GaN (space group P6_3mc), wurtzite phase, under negative hydrostatic pressure by DFT-PBEsol → hydrostatic stress σh (tension positive) at 12% average linear strain 29.4 GPa, hydrostatic stress σh (tension positive) at 12.5% average linear strain 29.5 GPa
TiN (space group Fm-3m), in hydrostatic tension by DFT-PBEsol (remark: past the first instability in r2SCAN) → hydrostatic stress σh (tension positive) at 18% average linear strain 50.7 GPa, hydrostatic stress σh (tension positive) at 20% average linear strain 50.0 GPa, hydrostatic stress σh (tension positive) at 22% average linear strain 48.8 GPa
Mo (space group Im-3m), in hydrostatic tension by DFT-PBEsol → hydrostatic stress σh (tension positive) at 0.8% average linear strain 6.36 GPa, hydrostatic stress σh (tension positive) at 2% average linear strain 14.6 GPa, hydrostatic stress σh (tension positive) at 4% average linear strain 25.6 GPa